{"compound": "bixbyite In2O3", "space_group": "Ia-3", "system": "C on O's site next to Ga on In's site, charge +3, spin 1/2, on the In site with 6 O at a mean 2.19 Å, about C1 symmetry, nucleus: In with 5 O at 2.09 to 2.31 Å, 3.4 Å from the atom with the most spin", "method": "HSE", "remark": "probably depends on the cell's size; the isotropic part lacks core polarization", "smallest-magnitude principal component of the indium-115 hyperfine interaction [MHz]": 241, "indium-115 hyperfine tensor eigenvalue with the second-largest absolute value [MHz]": 241, "¹¹⁵In hyperfine A-tensor eigenvalue with the largest absolute value [MHz]": 244}